At the HISS level, Pd3Pt3Cu2 in Immm shows a mean density of states in a window of roughly ±0.4 eV centred on E_F of 0.625 states/eV per atom, a maximum zone-centre vibrational frequency of the computational cell of 231.9 1/cm and a mixing energy relative to Pt3Cu and Pd3Cu in the P4/mmm structure of -7.941 meV atom⁻¹.
According to HSE06, MgZn3Zr4Rh4 in I4mm, #107 (uniaxial strain ∥ [001]: -1.6%) has a mean density of states in a window of roughly ±0.4 eV centred on E_F of 0.445 states/eV per atom, an energy relative to the unstrained structure of 1.651 meV atom⁻¹ and a uniaxial stress (tension positive) of -2.168 GPa.
At the HSE06 level, Ba3FeBi2O9 in P-3m1, #164 ([11-20]–[1-100] shear strain: +6.75%) shows a mean density of states in a window of roughly ±0.4 eV centred on E_F of 0.061 states/eV per atom, a DOS spin polarization near E_F of -38.33 %, a largest atomic spin magnetic moment of 4.072 μB, an energy relative to the unstrained structure of 15.73 meV atom⁻¹ and a shear stress of 5.044 GPa.
According to vdW-DF3-opt2, WTiSe3Te in P3m1, #156 has a mean density of states in a window of roughly ±0.4 eV centred on E_F of 0.425 states/eV per atom.
According to r²SCAN+D3(BJ), Ta2NbTiS8 in Pmm2, #25 has a mean density of states in a window of roughly ±0.4 eV centred on E_F of 0.348 states/eV per atom, a DOS spin polarization near E_F of -3.28 % and a largest atomic spin magnetic moment of 0.546 μB.
According to MS0, Cd3Pt2Au in P4/mmm, #123 has a mean density of states in a window of roughly ±0.4 eV centred on E_F of 0.272 states/eV per atom.
According to WC, Ti4MoWAl6 in C2/m, #12 has a mean density of states in a window of roughly ±0.4 eV centred on E_F of 0.619 states/eV per atom.
According to PBEsol, Sc3Co6CdIn2 in C2/m has a mean density of states in a window of roughly ±0.4 eV centred on E_F of 0.930 states/eV per atom.
According to rVV10, W3SnS6Se2 in P3m1 has a mean density of states in a window of roughly ±0.4 eV centred on E_F of 0.091 states/eV per atom, a shear modulus (VRH average) of 23.90 GPa, a polycrystalline Young's modulus (Hill) of 62.41 GPa, an elastic constant C11 of 184.7 GPa, an elastic constant C12 of 51.74 GPa and an elastic constant C13 of 12.32 GPa.
According to SG4, Y2PdPtAu2Ag2 in C222 has a mean density of states in a window of roughly ±0.4 eV centred on E_F of 0.378 states/eV per atom and a mixing energy relative to YPdAuAg and YPtAuAg in the I-4m2 structure of -1.205 meV atom⁻¹.
According to r²SCAN, ZrTiVN3 in P312, #149 has a mean density of states in a window of roughly ±0.4 eV centred on E_F of 0.304 states/eV per atom, a DOS spin polarization near E_F of 12.53 % and a largest atomic spin magnetic moment of 1.639 μB.
According to HSE12, Y3Zr3Sb2As4 in P-1 has a mean density of states in a window of roughly ±0.4 eV centred on E_F of 0.347 states/eV per atom and a mixing energy relative to YZrSb2 and YZrAs2 in the R-3m structure of 25.17 meV atom⁻¹.